First-principles data

amorphous InGaZnO4 generated with a cooling rate of 270 K/ps, Zn atom (bonded to 4 O; to 5 O without the defect; 3.92 Å from the defect) at an O vacancy holding one H (charge -1; as H on metal; the missing O was bonded to 1 In, 1 Ga and 2 Zn; nearest metals Ga at 1.9 Å, In at 2.2 Å, Zn at 2.2 Å, Zn at 2.7 Å and Zn at 3.6 Å)
functional: HSE06 on r²SCAN geometries
remark: such values missed their lab check; a learned potential made the glass; it may ionize in a larger cell; metals trap two of the electrons, and in HSE06 such forms are almost never as stable as charge +1
⁶⁷Zn quadrupolar coupling constant C_Q: 28.3 MHz

α-quartz silica [P3_221], vacant Si site next to H in an interstitial position (Va_Si–H_i), charge state +1, C1 symmetry
functional: PBEsol at r²SCAN's lattice
remark: further local modes may be missing; may depend on the cell's size and k-points
hydrogen–oxygen bond distance in the defect center: 0.976 Å
H...O separation between the hydrogen of the defect and the closest acceptor it points towards: 1.968 Å
O–O bond length at the defect: 1.213 Å